Formula & Symmetry & System & Method & Remark & Result & measured \\
\hline
hexagonal Si1 Sr1 Zn1 & P63/mmc & - & optB86b-vdW & - & volume 24 Å³ per atom & - \\
cubic CdS & F-43m & -0.5% uniaxial strain along [001] & HSE & - & computed band gap 1.9 eV & unstrained CdS (sphalerite, F-43m): band gap 2.42 eV (298 K) \\
orthorhombic Au1 Cl1 Rb2 & Cmcm & -1.2% uniaxial strain along [010] & HSE & - & lowest optical phonon at the zone centre (negative if imaginary) 24.60 cm⁻¹ & - \\
monoclinic O9 Si4 Sr1 & C2 & - & evGW@r²SCAN & - & computed band gap 8.2 eV & - \\
Sn2MoS3Te3 & P3m1 & - & r²SCAN+rVV10 & - & density of states within about 0.2 eV of the Fermi level 0.456 states/eV per atom & - \\
InGa7P8 & R3m & - & PET-OMat-S+D3(BJ) (machine-learned potential) & - & volume 21 Å³ per atom & - \\
Zr2SSe2Te & Cm & -1.5% uniaxial strain along [010], other dimensions held & rVV10 & - & lowest optical phonon at the zone centre (negative if imaginary) 61.94 cm⁻¹ & - \\
monoclinic Cl1 H2 Lu1 S2 & P21/m & - & GGA-PBEsol & - & bulk modulus 25 GPa & - \\
monoclinic Pb5 S6 Sr1 & C2/m & - & HSE & - & density 6.801 g/cm³; mean distance to the nearest neighbour 2.988 Å; lattice constant a 7.327 Å; lattice constant b 12.69 Å; lattice constant c 7.329 Å; β of the conventional cell 109.5 ° & - \\
tetragonal Cd1 Mg1 P4 Sn2 & I-4 & - & GGA-PBEsol & - & elastic constant C13 51.11 GPa; elastic constant C33 84.50 GPa; elastic constant C44 38.11 GPa; Poisson's ratio (Hill average) 0.307; longitudinal speed of sound in a polycrystal 4.901 km/s; transverse speed of sound in a polycrystal 2.585 km/s & - \\
monoclinic Ag1 S1 Sb1 & C2/m & at 3 GPa & HSE & doubtful: this method may have relaxed the cell to another structure than the given one & computed smallest direct gap 0.811 eV & - \\
tetragonal La1 Mn1 Si3 & I4mm & - & HSE & without LO-TO splitting & top optical phonon 420 cm⁻¹ & - \\